DFT results

DFT-PBEsol predicts that Mo6Sn2O (Fm-3m) has a ν (Hill average) of 0.398, a v_L (polycrystal) of 5.290 km s⁻¹, a polycrystalline transverse sound velocity of 2.175 km s⁻¹ and a Debye temperature Θ_D from the average sound velocity of 295.6 K.

PBEsol+D3(BJ) gives NaBaBi (F-43m) a ν (Hill average) of 0.333, a v_L (polycrystal) of 2.665 km s⁻¹, a polycrystalline transverse sound velocity of 1.334 km s⁻¹ and a Debye temperature Θ_D from the average sound velocity of 130.5 K.